Simulation summary

Crystal	System	Method	Remark	Core-level In 3d5/2 binding energy (from the vacuum level of the adsorbate-free surface, calibrated to one measured line) [eV]
bare InP(110)	surface In atom (bonded to 3 P, and to O of the adsorbate; 0.2 Å below the adsorbate-free surface's top heavy atom) beside the adsorbed product of the step H2O → OH* + H* (H2O dissociates at a bond to H), coverage 0.68 per nm²	PBEsol ΔSCF on r2SCAN+rVV10 geometries	its lab check passed, but had no case like this; its calibration, in a metal, may not carry over; the product may have lower forms	448.82
a-Al2O3 (7.2 OH/nm²)	In atom (in C2H6In; bonded to 2 C, and to 2 O of the surface) of the adsorbed product of the step O-H* + InMe3 → O-InMe2* + CH4, adsorbed at an areal density of 0.90/nm²	HSE06 ΔSCF on r2SCAN+rVV10 geometries	its lab check passed, but had no case like this; one small patch, and a learned potential made the glass; the surface is metastable, as it has a lower form; its calibration, in a metal, may not carry over; the product may have lower forms	450.24
fluorinated bixbyite In2O3(111) with a bridging fluorine density of 3.4 × 10¹⁴ cm⁻²	surface In atom (bonded to 4 O, and to F of the adsorbate; 1.2 Å below the adsorbate-free surface's top heavy atom) beside reacted MoF6 (split into F5MoO (with O from the slab, on In) and F (on In)), adsorbed at an areal density of 0.56/nm²	HSE06 ΔSCF on r2SCAN+rVV10 geometries	its lab check passed, but had no case like this; its calibration, in a metal, may not carry over; other products may be lower	450.29